According to r²SCAN, Mn2Co3Ga (P-3m1) has a density of electronic states g(E) within roughly 0.4 eV on either side of the Fermi level of 0.803 states/eV per atom, a spin polarisation near the Fermi level of 24.56 % and a largest atomic spin magnetic moment of 3.087 μ_B.
According to PBEsol+SOC, Heusler VCo2Ga has a density of electronic states g(E) within roughly 0.4 eV on either side of the Fermi level of 0.717 states/eV per atom, a largest atomic spin magnetic moment of 0.914 μ_B and a maximum absolute local orbital moment of 0.022 μ_B.
According to WC, the (010) surface of NbCuSn (Pnma) (7.8 Å film) has a calculated band-gap energy of 0.00 eV.
At the MS-PBEl level, Cu3Sn (P63/mmc) shows a density of electronic states g(E) within roughly 0.4 eV on either side of the Fermi level of 0.255 states/eV per atom.
According to GGA-PBEsol, the Fe-Ir-Ni compound FeIr2Ni8 (C2/m) has a volume per atom of 11.2 Å³ per atom.
According to r²SCAN, Pb5STe4 (R-3m) has a volume per atom of 33.1 Å³ per atom.
At the r²SCAN level, F incorporated on the N sublattice (site 1 of 2) in tetragonal Nb4N3 (1 in 15) shows a density of electronic states g(E) within roughly 0.4 eV on either side of the Fermi level of 0.391 states/eV per atom.
According to SG4, the (101) facet of In-Sn compound In4Sn (P4/nbm) (9.2 Å film) has a density of electronic states g(E) within roughly 0.2 eV on either side of the Fermi level of 0.415 states/eV per atom.
At the HISS level, Al incorporated on the Sn sublattice in Ti-Ru-Ir-Sn compound TiRuIrSn (I-4m2) (1 in 8) (remark: doubtful: the cell isn't fully relaxed) shows a density of electronic states g(E) within roughly 0.4 eV on either side of the Fermi level of 0.185 states/eV per atom.
At the r2SCAN+SOC level, Zn incorporated on the Cd sublattice in ordered Cd0.5Hg0.5S (I-42d) (1 in 8) shows a calculated largest E_g near the Fermi energy of 0.654 eV and a calculated highest occupied to lowest unoccupied eigenvalue gap of 0.654 eV.
According to r2SCAN+SOC, the (100) facet of Ti-Bi compound Ti2Bi (I4/mmm) (4.1 Å film) has a density of electronic states g(E) within roughly 0.2 eV on either side of the Fermi level of 1.864 states/eV per atom.
According to r²SCAN, VNb2TaO8 (Imm2) (remark: not the ground state) has an E_f of -2.84 eV/atom.
At the r2SCAN+rVV10 level, Br incorporated on the Se sublattice (site 1 of 2) in ordered PbS0.625Se0.375 (P2/m) (1 in 6) (remark: doubtful: it includes the strain energy of another functional's geometry) shows a substitutional energy of 0.09 eV.
At the r²SCAN level, a neutral Au antisite on the Br site in Ca2AuO2Br (R-3m) (24-atom cell, from the pure elements) shows an energy of formation of 3.49 eV.
At the r²SCAN level, the Ti-Rh-Co-Sn compound TiRhCoSn (F-43m) (remark: not the ground state; without LO-TO splitting) shows a top zone-centre optical mode of 219 cm^-1.
At the GGA-PBEsol level, the (110) facet of yttrium zirconium arsenide Y2ZrAs3 (I4/mmm) (11.2 Å film) shows a surface formation energy of 0.71 J/m².